Computed values

According to RPBE on PBEsol geometries, the Al vacancy at the 1/2⟨110⟩ edge dislocation line in cubic aluminum (Al) (Fm-3m, No. 225) (b = 1/2⟨110⟩, line direction ⟨112⟩, slip plane (111), defect spacing of 9.8 Å along the line) (remark: the same calculation in r2SCAN missed its lab check) has a segregation energy to the dislocation, sign chosen so that positive means attraction of 0.20 eV.